{"compound": "amorphous SiO2 with 4.1 OH per nm²", "system": "reaction Mo(CO)6 → Mo(CO)5* + CO at a full inhibitor layer of butyl(dimethylamino)dimethylsilane (bound by SiMe2(nBu)(NMe2) + H* → SiC6H15* + C2H7N; 2.1 per nm²), 1.45 nm² cell, gas at 10 Pa", "method": "transition-state theory on ωB97M-V//r2SCAN+rVV10", "remark": "not checked against measurements; one patch of a glass that a learned potential made; the slab has a lower form; with estimated vibrations", "Arrhenius activation energy for reaction from the adsorbed state (250 °C) [eV]": 1.47, "log10 of the forward rate constant from the adsorbed state (s⁻¹) at 250 °C": -2.0, "log kb (base 10, backward reaction, s⁻¹) at 250 °C": 8.5, "log10 of the fraction of impinging molecules that react at 250 °C": -14.9}